First-principles data

When the band of the rock of GeH3 bonded to Si (mixed with the rock of GeH3 bonded to Ge; motion of the slab's own bonds; 2 modes per cell) at the reacting site after the step Ge2H6(g) → GeH3* + GeH3* (at the two atoms of one dimer (bare Si and bare Ge)) on Si(001)-(2×1) surface terminated with hydrogen except at the reaction site (2.4 nm² supercell) is calculated with PBEsol (remark: not checked against measurements; the product may have lower forms; rough, from few k-points), the infrared band strength per cell, summed over the two in-plane axes is 15 km/mol.
When the band of the Mo-C stretch of C bonded to three Mo, O and W (the lower in wavenumber of 2 such; one mode per cell) at the reacting site after the step W(CO)6 → W(CO)5* + CO* on adsorbate-free Mo(110) (1.1 nm² supercell) is calculated with r2SCAN+rVV10 (remark: not checked against measurements; the product may have lower forms), the out-of-plane IR intensity per cell is 0.0 km/mol.
When the band of the skeletal bend at C bonded to three C and N (mixed with the skeletal bend at SiH2 bonded to N and O; the 3rd highest in wavenumber of 3 such; one mode per cell) at the reacting site before the step O-SiH2(NHtBu)* + H2O → O-SiH2(OH)* + tBuNH2 (earlier: SiH2(NHtBu)2 binds at O-H and loses NHtBu as tBuNH2) on amorphous InGaZnO₄ surface with 6.9 OH groups per nm² (1.2 nm² supercell) is calculated with PBEsol (remark: not checked against measurements; one small patch, and a learned potential made the glass; rough, from few k-points), the infrared band strength per cell, summed over the two in-plane axes is 13 km/mol.
We ran PBEsol on the band of the Si-O stretch of OH bonded to Si (the higher in wavenumber of 2 such; one mode per cell) at the reacting site before the step Hf-O-H* + SiMe3(NMe2) → Hf-O-SiMe3* + HNMe2 (earlier: HfCl4 binds at O-H and loses Cl as HCl, then H2O replaces the grafted group's Cl with OH, releasing HCl (three times)) on α-cristobalite SiO2(101) with 4.9 single silanols per nm² (1.6 nm² cell) (remark: not checked against measurements; rough, from few k-points) and found that its infrared band strength per cell, summed over the two in-plane axes is 110 km/mol.
We ran PBEsol on the band of the scissor of CH2 bonded to C and Si (one mode per cell) at the reacting site after the step O-H* + Si(nPr)Cl3 → O-Si(nPr)Cl2* + HCl on surface-hydroxylated α-Al₂O₃(0001) with bridge-bonded OH at an areal density of 15.3 nm⁻² (1.4 nm² supercell) (remark: not checked against measurements; the product may have lower forms) and found that its out-of-plane IR intensity per cell is 1.4 km/mol.
When the band of the C-C stretch of CH bonded to two C and Pt (mixed with the bend of CH bonded to two C and Pt; the 2nd highest in wavenumber of 3 such; 2 modes per cell) at the reacting site after the step Pt(MeCp)Me3 → Pt(MeCp)Me2* + Me* on Ru(0001) with hcp-site O at one-quarter-monolayer coverage in a (2×2) arrangement (1.0 nm² supercell) is calculated with PBEsol (remark: not checked against measurements; the product may have lower forms), the out-of-plane IR intensity per cell is 0.3 km/mol.
We ran PBEsol on the band of the N-H stretch of weakly hydrogen-bonded NH bonded to two Si (9 modes per cell) on β-Si3N4(0001) with 6.0 F and 6.0 NH per nm² (1.5 nm² cell) (remark: not checked against measurements; rough, from few k-points) and found that its infrared band strength per cell, summed over the two in-plane axes is 240 km/mol.
We ran rev-vdW-DF2 on the band of the bend of CH bonded to two C and two W (mixed with the bend of CH bonded to two C and W; C-C stretch of CH bonded to two C and W; the 3rd highest in wavenumber of 5 such; 2 modes per cell) at the reacting site after the step RuCp2 → Ru(C5H5)* + C5H5* on adsorbate-free W(110) (1.1 nm² supercell) (remark: not checked against measurements; the product may have lower forms) and found that its out-of-plane IR intensity per cell is 0.7 km/mol.
When the band of the Hf-N stretch of N bonded to two C and Hf (mixed with the rock of CH3 bonded to N; symmetric N-C stretch of CH3 bonded to N; 2 modes per cell) at the reacting site after the step S-H* + Hf(NMe2)4 → S-Hf(NMe2)3* + HNMe2 on fully passivated Ge(100)-2×1 with one SH on each dimer atom along one side of the row and one H on each along the other (1.3 nm² supercell) is calculated with PBEsol (remark: not checked against measurements; the product may have lower forms), the out-of-plane IR intensity per cell is 2.9 km/mol.
We ran PBEsol on the band of the antisymmetric Hf-O stretch of O bonded to three Hf and Mo (mixed with the Hf-O stretch of O bonded to Hf and Mo; Mo-O stretch of O bonded to three Hf and Mo; one mode per cell) at the reacting site after the step O-H* + MoO2Cl2 → O-MoO2Cl* + HCl on hydroxylated monoclinic HfO2(-111), with 2.3 terminal OH and 2.3 bridging OH per nm² (1.3 nm² cell) (remark: not checked against measurements; the product may have lower forms; less sure, as it couples to atoms that were held) and found that its out-of-plane IR intensity per cell is 1.0 km/mol.